crystal & symmetry & system & method & result \\
\hline
tetragonal hafnium titanium nickel antimonide Hf2TiNi4Sb4 & I-42m, tetragonal & CB electrons & HSE06 + SOC & Seebeck coefficient at 900 K and a carrier concentration of 1e+18 cm⁻³ -118 μV/K; Seebeck coefficient at 900 K and a carrier concentration of 1e+19 cm⁻³ -442 μV/K; Seebeck coefficient at 900 K and a carrier concentration of 1e+20 cm⁻³ -311 μV/K; Seebeck coefficient at 900 K and a carrier concentration of 1e+21 cm⁻³ -141 μV/K \\
orthorhombic bismuth tantalum oxide BiTaO4 & Pnc2, orthorhombic & free holes & r2SCAN + SOC & Seebeck coefficient at 900 K and a carrier concentration of 1e+18 cm⁻³ 817 μV/K; Seebeck coefficient at 900 K and a carrier concentration of 1e+19 cm⁻³ 619 μV/K; Seebeck coefficient at 900 K and a carrier concentration of 1e+20 cm⁻³ 421 μV/K; Seebeck coefficient at 900 K and a carrier concentration of 1e+21 cm⁻³ 226 μV/K \\
cubic yttrium indium carbide Y3InC & Pm-3m, cubic & CB electrons & HSE06 + SOC & Seebeck coefficient at 900 K and a carrier concentration of 1e+18 cm⁻³ -21 μV/K; Seebeck coefficient at 900 K and a carrier concentration of 1e+19 cm⁻³ -23 μV/K; Seebeck coefficient at 900 K and a carrier concentration of 1e+20 cm⁻³ -44 μV/K; Seebeck coefficient at 900 K and a carrier concentration of 1e+21 cm⁻³ -78 μV/K \\
tetragonal Mg4TeSe2S & P-4m2, tetragonal & free holes & r2SCAN + SOC & Seebeck coefficient at 900 K and a carrier concentration of 1e+18 cm⁻³ 741 μV/K; Seebeck coefficient at 900 K and a carrier concentration of 1e+19 cm⁻³ 543 μV/K; Seebeck coefficient at 900 K and a carrier concentration of 1e+20 cm⁻³ 344 μV/K; Seebeck coefficient at 900 K and a carrier concentration of 1e+21 cm⁻³ 141 μV/K \\
Cd2TeSe & R3m & holes & HSE06 + SOC & Seebeck coefficient at 900 K and a carrier concentration of 1e+18 cm⁻³ 496 μV/K; Seebeck coefficient at 900 K and a carrier concentration of 1e+19 cm⁻³ 372 μV/K; Seebeck coefficient at 900 K and a carrier concentration of 1e+20 cm⁻³ 194 μV/K; Seebeck coefficient at 900 K and a carrier concentration of 1e+21 cm⁻³ 74 μV/K \\
Ba3Zn6Si4TeO20 & C2/m & holes & HSE06 + SOC & Seebeck coefficient at 900 K and a carrier concentration of 1e+18 cm⁻³ 751 μV/K; Seebeck coefficient at 900 K and a carrier concentration of 1e+19 cm⁻³ 553 μV/K; Seebeck coefficient at 900 K and a carrier concentration of 1e+20 cm⁻³ 354 μV/K; Seebeck coefficient at 900 K and a carrier concentration of 1e+21 cm⁻³ 156 μV/K \\
orthorhombic barium calcium magnesium phosphide BaCaMgP2 & Cmc21, orthorhombic & CB electrons & HSE06 + SOC & Seebeck coefficient at 900 K and a carrier concentration of 1e+18 cm⁻³ -556 μV/K; Seebeck coefficient at 900 K and a carrier concentration of 1e+19 cm⁻³ -360 μV/K; Seebeck coefficient at 900 K and a carrier concentration of 1e+20 cm⁻³ -184 μV/K; Seebeck coefficient at 900 K and a carrier concentration of 1e+21 cm⁻³ -87 μV/K \\
alumotantite (AlTaO4) & - & CB electrons & HSE06 + SOC & Seebeck coefficient at 900 K and a carrier concentration of 1e+18 cm⁻³ -730 μV/K; Seebeck coefficient at 900 K and a carrier concentration of 1e+19 cm⁻³ -532 μV/K; Seebeck coefficient at 900 K and a carrier concentration of 1e+20 cm⁻³ -334 μV/K; Seebeck coefficient at 900 K and a carrier concentration of 1e+21 cm⁻³ -145 μV/K \\
monoclinic rubidium scandium chromium oxide RbScCr2O8 & C2/m, monoclinic & CB electrons & r2SCAN + SOC & Seebeck coefficient at 900 K and a carrier concentration of 1e+18 cm⁻³ -762 μV/K; Seebeck coefficient at 900 K and a carrier concentration of 1e+19 cm⁻³ -564 μV/K; Seebeck coefficient at 900 K and a carrier concentration of 1e+20 cm⁻³ -368 μV/K; Seebeck coefficient at 900 K and a carrier concentration of 1e+21 cm⁻³ -184 μV/K \\
monoclinic Ca2LaSbO6 & P21/c, monoclinic & free holes & r2SCAN + SOC & Seebeck coefficient at 900 K and a carrier concentration of 1e+18 cm⁻³ 813 μV/K; Seebeck coefficient at 900 K and a carrier concentration of 1e+19 cm⁻³ 615 μV/K; Seebeck coefficient at 900 K and a carrier concentration of 1e+20 cm⁻³ 417 μV/K; Seebeck coefficient at 900 K and a carrier concentration of 1e+21 cm⁻³ 224 μV/K \\
RhSnSbO6 & P42nm & electrons & HSE06 + SOC & Seebeck coefficient at 900 K and a carrier concentration of 1e+18 cm⁻³ -548 μV/K; Seebeck coefficient at 900 K and a carrier concentration of 1e+19 cm⁻³ -354 μV/K; Seebeck coefficient at 900 K and a carrier concentration of 1e+20 cm⁻³ -193 μV/K; Seebeck coefficient at 900 K and a carrier concentration of 1e+21 cm⁻³ -95 μV/K \\
hexagonal TmAgSn intermetallic & P63mc, hexagonal & CB electrons & HSE06 & Seebeck coefficient at 900 K and a carrier concentration of 1e+18 cm⁻³ -28 μV/K; Seebeck coefficient at 900 K and a carrier concentration of 1e+19 cm⁻³ -28 μV/K; Seebeck coefficient at 900 K and a carrier concentration of 1e+20 cm⁻³ -29 μV/K; Seebeck coefficient at 900 K and a carrier concentration of 1e+21 cm⁻³ -31 μV/K \\
hexagonal ordered InTe0.5Se0.5 & P-6m2, hexagonal & CB electrons & HSE06 + SOC & Seebeck coefficient at 900 K and a carrier concentration of 1e+18 cm⁻³ -313 μV/K; Seebeck coefficient at 900 K and a carrier concentration of 1e+19 cm⁻³ -188 μV/K; Seebeck coefficient at 900 K and a carrier concentration of 1e+20 cm⁻³ -74 μV/K \\
rhombohedral thallium samarium selenide TlSmSe2 & R-3m, rhombohedral & free holes & HSE06 & Seebeck coefficient at 900 K and a carrier concentration of 1e+18 cm⁻³ 476 μV/K; Seebeck coefficient at 900 K and a carrier concentration of 1e+19 cm⁻³ 282 μV/K; Seebeck coefficient at 900 K and a carrier concentration of 1e+20 cm⁻³ 119 μV/K \\
cubic barium dysprosium niobium oxide Ba2DyNbO6 & Fm-3m, cubic & CB electrons & HSE06 & Seebeck coefficient at 900 K and a carrier concentration of 1e+18 cm⁻³ -766 μV/K; Seebeck coefficient at 900 K and a carrier concentration of 1e+19 cm⁻³ -568 μV/K; Seebeck coefficient at 900 K and a carrier concentration of 1e+20 cm⁻³ -370 μV/K; Seebeck coefficient at 900 K and a carrier concentration of 1e+21 cm⁻³ -174 μV/K \\
monoclinic YGa2BO6 & C2/c, monoclinic & CB electrons & HSE06 + SOC & Seebeck coefficient at 900 K and a carrier concentration of 1e+18 cm⁻³ -540 μV/K; Seebeck coefficient at 900 K and a carrier concentration of 1e+19 cm⁻³ -343 μV/K; Seebeck coefficient at 900 K and a carrier concentration of 1e+20 cm⁻³ -161 μV/K \\
Ba2ScSbO6 & Fm-3m & holes & r2SCAN + SOC & Seebeck coefficient at 900 K and a carrier concentration of 1e+18 cm⁻³ 844 μV/K; Seebeck coefficient at 900 K and a carrier concentration of 1e+19 cm⁻³ 645 μV/K; Seebeck coefficient at 900 K and a carrier concentration of 1e+20 cm⁻³ 447 μV/K; Seebeck coefficient at 900 K and a carrier concentration of 1e+21 cm⁻³ 249 μV/K \\
Ca2AlNbO6 & P21/c & holes & r2SCAN + SOC & Seebeck coefficient at 900 K and a carrier concentration of 1e+18 cm⁻³ 897 μV/K; Seebeck coefficient at 900 K and a carrier concentration of 1e+19 cm⁻³ 699 μV/K; Seebeck coefficient at 900 K and a carrier concentration of 1e+20 cm⁻³ 501 μV/K; Seebeck coefficient at 900 K and a carrier concentration of 1e+21 cm⁻³ 303 μV/K \\
orthorhombic Hg2CdTe2S & Cmc21, orthorhombic & CB electrons & HSE06 + SOC & Seebeck coefficient at 900 K and a carrier concentration of 1e+18 cm⁻³ -238 μV/K; Seebeck coefficient at 900 K and a carrier concentration of 1e+19 cm⁻³ -127 μV/K \\
α-Mg3Bi2 & P-3m1 & holes & HSE06 + SOC & Seebeck coefficient at 900 K and a carrier concentration of 1e+18 cm⁻³ -76 μV/K; Seebeck coefficient at 900 K and a carrier concentration of 1e+19 cm⁻³ -74 μV/K; Seebeck coefficient at 900 K and a carrier concentration of 1e+20 cm⁻³ -60 μV/K; Seebeck coefficient at 900 K and a carrier concentration of 1e+21 cm⁻³ 58 μV/K \\
triclinic C8HCsN4O2 & P-1, triclinic & free holes & HSE06 + SOC & Seebeck coefficient at 900 K and a carrier concentration of 1e+18 cm⁻³ 764 μV/K; Seebeck coefficient at 900 K and a carrier concentration of 1e+19 cm⁻³ 566 μV/K; Seebeck coefficient at 900 K and a carrier concentration of 1e+20 cm⁻³ 367 μV/K; Seebeck coefficient at 900 K and a carrier concentration of 1e+21 cm⁻³ 164 μV/K \\
orthorhombic palladium arsenide Pd2As & Cmc21, orthorhombic & free holes & HSE06 + SOC & Seebeck coefficient at 900 K and a carrier concentration of 1e+18 cm⁻³ 0 μV/K; Seebeck coefficient at 900 K and a carrier concentration of 1e+19 cm⁻³ 0 μV/K; Seebeck coefficient at 900 K and a carrier concentration of 1e+20 cm⁻³ 0 μV/K; Seebeck coefficient at 900 K and a carrier concentration of 1e+21 cm⁻³ 6 μV/K \\
orthorhombic magnesium titanium oxide MgTi2O5 & Cmc21, orthorhombic & CB electrons & r2SCAN + SOC & Seebeck coefficient at 900 K and a carrier concentration of 1e+18 cm⁻³ -785 μV/K; Seebeck coefficient at 900 K and a carrier concentration of 1e+19 cm⁻³ -587 μV/K; Seebeck coefficient at 900 K and a carrier concentration of 1e+20 cm⁻³ -389 μV/K; Seebeck coefficient at 900 K and a carrier concentration of 1e+21 cm⁻³ -194 μV/K \\
ilmenite-type ZnGeO3 & R-3 & holes & r2SCAN + SOC & Seebeck coefficient at 900 K and a carrier concentration of 1e+18 cm⁻³ 913 μV/K; Seebeck coefficient at 900 K and a carrier concentration of 1e+19 cm⁻³ 714 μV/K; Seebeck coefficient at 900 K and a carrier concentration of 1e+20 cm⁻³ 516 μV/K; Seebeck coefficient at 900 K and a carrier concentration of 1e+21 cm⁻³ 318 μV/K \\